Calculated properties

## NaLiV2O6 [C2]
PET-MAD, harmonic (on a structure that the potential relaxed and DFT didn't) results
lowest zone-center optical phonon frequency (MLIP, imaginary shown as negative): 72 cm^-1
highest zone-centre mode wavenumber from an ML force field neglecting LO/TO splitting: 968 cm^-1
phonon ω_min over cell-doubling q (ML potential, < 0 if imaginary): 27 cm^-1
imaginary soft-mode frequency from an ML potential (most negative value, 0 if none): 0 cm^-1
phonon ω_max (MLIP): 1002 cm^-1
average vibrational frequency calculated with a machine-learned force field: 376 cm^-1

## LiBeSb [P6₃mc, hexagonal]
a learned potential, harmonic, on a structure that the potential relaxed and DFT didn't results
lowest zone-center optical phonon frequency (MLIP, imaginary shown as negative): 97 cm^-1
highest zone-centre mode wavenumber from an ML force field neglecting LO/TO splitting: 470 cm^-1
phonon ω_min over cell-doubling q (ML potential, < 0 if imaginary): 70 cm^-1
imaginary soft-mode frequency from an ML potential (most negative value, 0 if none): 0 cm^-1
phonon ω_max (MLIP): 518 cm^-1
average vibrational frequency calculated with a machine-learned force field: 274 cm^-1

## Ni3UO6 [C2/m]
PET-OMat, harmonic (on a structure that the potential relaxed and DFT didn't) results
lowest zone-center optical phonon frequency (MLIP, imaginary shown as negative): 109 cm^-1
highest zone-centre mode wavenumber from an ML force field neglecting LO/TO splitting: 654 cm^-1
phonon ω_min over cell-doubling q (ML potential, < 0 if imaginary): 65 cm^-1
imaginary soft-mode frequency from an ML potential (most negative value, 0 if none): 0 cm^-1
phonon ω_max (MLIP): 672 cm^-1
average vibrational frequency calculated with a machine-learned force field: 323 cm^-1

## Na13Ca2U2P3 [P-3m1]
PET-OMat, harmonic, on a structure that the potential relaxed and DFT didn't results
lowest zone-center optical phonon frequency (MLIP, imaginary shown as negative): 8 cm^-1
highest zone-centre mode wavenumber from an ML force field neglecting LO/TO splitting: 301 cm^-1
phonon ω_min over cell-doubling q (ML potential, < 0 if imaginary): 3 cm^-1
imaginary soft-mode frequency from an ML potential (most negative value, 0 if none): 0 cm^-1
phonon ω_max (MLIP): 301 cm^-1
average vibrational frequency calculated with a machine-learned force field: 116 cm^-1

## Cs2SiIF5 [P-6]
a learned potential, harmonic, on a structure that the potential relaxed and DFT didn't results
lowest zone-center optical phonon frequency (MLIP, imaginary shown as negative): 46 cm^-1
highest zone-centre mode wavenumber from an ML force field neglecting LO/TO splitting: 892 cm^-1
phonon ω_min over cell-doubling q (ML potential, < 0 if imaginary): 23 cm^-1
imaginary soft-mode frequency from an ML potential (most negative value, 0 if none): 0 cm^-1
phonon ω_max (MLIP): 937 cm^-1
average vibrational frequency calculated with a machine-learned force field: 275 cm^-1

## KNi₂F₈ [P-1, triclinic]
PET-OMat, harmonic (on a structure that the potential relaxed and DFT didn't) results
lowest zone-center optical phonon frequency (MLIP, imaginary shown as negative): 50 cm^-1
highest zone-centre mode wavenumber from an ML force field neglecting LO/TO splitting: 625 cm^-1
phonon ω_min over cell-doubling q (ML potential, < 0 if imaginary): 4 cm^-1
imaginary soft-mode frequency from an ML potential (most negative value, 0 if none): 0 cm^-1
phonon ω_max (MLIP): 636 cm^-1
average vibrational frequency calculated with a machine-learned force field: 277 cm^-1

## MgZr₂Zn₆ [P6/mmm, hexagonal]
PET-MAD, harmonic (on a structure that the potential relaxed and DFT didn't) results
lowest zone-center optical phonon frequency (MLIP, imaginary shown as negative): 83 cm^-1
highest zone-centre mode wavenumber from an ML force field neglecting LO/TO splitting: 231 cm^-1
phonon ω_min over cell-doubling q (ML potential, < 0 if imaginary): -57 cm^-1
imaginary soft-mode frequency from an ML potential (most negative value, 0 if none): -57 cm^-1
phonon ω_max (MLIP): 271 cm^-1

## PbCoTe₂O₆ [P2₁, monoclinic]
PET-OMat, harmonic, on a structure that the potential relaxed and DFT didn't results
lowest zone-center optical phonon frequency (MLIP, imaginary shown as negative): 41 cm^-1
highest zone-centre mode wavenumber from an ML force field neglecting LO/TO splitting: 710 cm^-1
phonon ω_min over cell-doubling q (ML potential, < 0 if imaginary): 28 cm^-1
imaginary soft-mode frequency from an ML potential (most negative value, 0 if none): 0 cm^-1
phonon ω_max (MLIP): 732 cm^-1
average vibrational frequency calculated with a machine-learned force field: 277 cm^-1